DFT results

compound  symmetry  case  theory  remark  result
SrNb2S6  P-31m  -  r2SCAN meta-GGA  -  reciprocal of the direction-averaged inverse hole effective mass 0.646 m0; 50th-percentile optical transition energy 2.769 eV
Pb2TiO4  I4/mmm  -  DFT (PBEsol)  -  reciprocal of the direction-averaged inverse hole effective mass 0.393 m0
Ba3As2S8  P-3m1  +1.5% biaxial strain in the (0001) plane  DFT (PBEsol)  doubtful  reciprocal of the direction-averaged inverse hole effective mass 0.713 m0
ordered PbCdS0.5Se1.5  P3m1  -  DFT (PBEsol)  -  reciprocal of the direction-averaged inverse hole effective mass 0.525 m0